solid Rh(C11H18P)(CO) (C11H18P has SMILES CCP(CC)CCc1cc[cH-]c1), molecular crystal, space group Pna21, 4 formula units per primitive cell
functional: r2SCAN-D4//rev-vdW-DF2
remark: the same calculation in rev-vdW-DF2 missed its lab check on differences between like compounds
static sublimation energy (no vibrations): 108.7 kJ/mol
sublimation enthalpy at 298 K (estimated as the static energy minus 2RT): 103.7 kJ/mol
D4 dispersion part of the static sublimation energy: 64.1 kJ/mol

sublimation Ti2(C6H15NSi)2(NMe2)4(s) → Ti2(C6H15NSi)2(NMe2)4(g) (C6H15NSi has SMILES CC[Si]([N-2])(CC)CC), molecular crystal, space group P21/c, 2 formula units per primitive cell
functional: PBE0-D4//rev-vdW-DF2
remark: the same calculation in rev-vdW-DF2 missed its lab check on differences between like compounds
static sublimation energy (no vibrations): 121.1 kJ/mol
sublimation enthalpy at 298 K: 119.4 kJ/mol
D4 dispersion part of the static sublimation energy: 139.7 kJ/mol

solid W(dmamp)2(NtBu)2, molecular crystal, space group P-1, 2 formula units per primitive cell
functional: r2SCAN-D4//rev-vdW-DF2
remark: the same calculation in rev-vdW-DF2 missed its lab check on differences between like compounds
static sublimation energy (no vibrations): 114.8 kJ/mol
sublimation enthalpy at 298 K: 111.0 kJ/mol
D4 dispersion part of the static sublimation energy: 85.2 kJ/mol

solid Al(C14H26N3)(Me)2 (C14H26N3 has SMILES CC(C)(C)NCc1ccc(CNC(C)(C)C)[n-]1), molecular crystal, space group P-1, 2 formula units per primitive cell
functional: r2SCAN-D4//rev-vdW-DF2
remark: the same calculation in rev-vdW-DF2 missed its lab check on differences between like compounds
static sublimation energy (no vibrations): 126.6 kJ/mol
sublimation enthalpy at 298 K (estimated as the static energy minus 2RT): 121.6 kJ/mol
D4 dispersion part of the static sublimation energy: 74.2 kJ/mol

solid Zn(C10H18NO)2 (C10H18NO has SMILES CCC(CC)N=C(C)C=C(C)[O-]), molecular crystal, space group P21/c, 4 formula units per primitive cell
functional: r2SCAN-D4//rev-vdW-DF2
remark: the same calculation in rev-vdW-DF2 missed its lab check on differences between like compounds
static sublimation energy (no vibrations): 124.8 kJ/mol
sublimation enthalpy at 298 K (estimated as the static energy minus 2RT): 119.8 kJ/mol
D4 dispersion part of the static sublimation energy: 85.8 kJ/mol

sublimation Cu2(C10H21N2O)2(s) → Cu2(C10H21N2O)2(g) (C10H21N2O has SMILES CC(C)N=C([N-]C(C)C)OC(C)C), molecular crystal, space group P21/c, 4 formula units per primitive cell, an ordered model of a disordered crystal
functional: PBE0-D4//rev-vdW-DF2
remark: the same calculation in rev-vdW-DF2 missed its lab check on differences between like compounds
static sublimation energy (no vibrations): 126.3 kJ/mol
sublimation enthalpy at 298 K (estimated as the static energy minus 2RT): 121.4 kJ/mol
D4 dispersion part of the static sublimation energy: 152.4 kJ/mol

solid Ti(C10H21N3)(C5H5)2 (C10H21N3 has SMILES CC(C)N=C([N-]C(C)C)[N-]C(C)C), molecular crystal, space group P21/c, 4 formula units per primitive cell
functional: rev-vdW-DF2
remark: this method missed its lab check on differences between like compounds; the crystal's bond lengths may be wrong, to judge by measurements; this functional's sublimation energies depend on the pseudopotentials
static sublimation energy (no vibrations): 128.5 kJ/mol
sublimation enthalpy at 298 K (estimated as the static energy minus 2RT): 123.6 kJ/mol
energy to separate the crystal into unrelaxed molecules: 131.5 kJ/mol
energy change of a free molecule on relaxing from its shape in the crystal: -3.0 kJ/mol

solid Os(C5H5)2, molecular crystal, space group Pnma, 4 formula units per primitive cell, hypothetical packing copied from the Ru analogue
functional: PBE0-D4//rev-vdW-DF2
remark: the same calculation in rev-vdW-DF2 missed its lab check on differences between like compounds
static sublimation energy (no vibrations): 88.4 kJ/mol
sublimation enthalpy at 298 K: 82.1 kJ/mol
D4 dispersion part of the static sublimation energy: 89.5 kJ/mol